- bare monoclinic HfO2(-111), surface Hf atom (bonded to 6 O, and to Br of the adsorbate; 1.3 Å below the adsorbate-free surface's top heavy atom; one of 4 alike) beside reacted SiBr4 (split into Br3Si (on Hf and O) and Br (on Hf)), coverage 0.76 per nm²: HSE06 ΔSCF on r2SCAN+rVV10 geometries (remark: its lab check passed, but had no case like this; other products may be lower; less sure for a transition metal in a compound) Hf 4f7/2 core-level shift with respect to the substrate line 0.01 eV
- α-cristobalite SiO₂(101) slab with single (Q3) silanols at a coverage of 4.9 nm⁻², Hf atom (in C7H14HfN3; bonded to 3 N and 5 C, and to O of the surface) of the adsorbed product of the step O-Hf(C5H5)(NMe2)2* + N2H4 → O-Hf(C5H5)(NMe2)(NHNH2)* + HNMe2 (earlier: HfCp(NMe2)3 binds at O-H and loses NMe2 as HNMe2), coverage 0.61 per nm²: PBEsol ΔSCF on r2SCAN+rVV10 geometries (remark: not checked against measurements; the product may have lower forms; less sure for a transition metal in a compound) ΔE_B(Hf 4f7/2) vs. gas-phase CpHf[N(CH3)2]3 (Hf bonded to 3 N and 5 C) 1.17 eV
- Ge(100)-(2×1), with one OH and one H on each dimer, and every OH on the same side of the row, Hf atom (in Cl3Hf; bonded to 3 Cl, and to 2 O of the surface) of reacted HfCl4 (split into Cl3HHfO (with OH from the slab, on O) and Cl (on Ge)), coverage 0.78 per nm²: PBEsol ΔSCF on r2SCAN+rVV10 geometries (remark: not checked against measurements; other products may be lower; less sure, as electrons probably drifted into a level that the hole pulls down; less sure for a transition metal in a compound) Hf 4f7/2 chemical shift referenced to the hafnium atom bonded to 4 Cl in the free HfCl₄ molecule -2.55 eV